When hexagonal Ga4Ni6Sr (P-6m2) is calculated with r2SCAN meta-GGA, the shear modulus is 48.5 GPa, the tensile modulus is 130 GPa, the Poisson's ratio is 0.33, the density is 7.73 g/cc, the bulk modulus (K) is 131 GPa and the universal elastic anisotropy (A_U) is 0.07.
We ran HSE06 hybrid DFT on FeIn2TeO8 (Cmmm) and found that its calculated E_g is 0.89 eV.
We ran r2SCAN meta-GGA on orthorhombic Al2Pd5Ba (Immm) and found that its ρλ figure of merit along the worst transport axis is 28.8 ×10⁻¹⁶ Ω m².
When Mg8RuIn2 (Immm) is calculated with r2SCAN meta-GGA, the reflectivity at 450 nm is 67 %, the reflectivity at 550 nm is 64 %, the reflectivity at 633 nm is 62 % and the reflectivity at 650 nm is 61 %.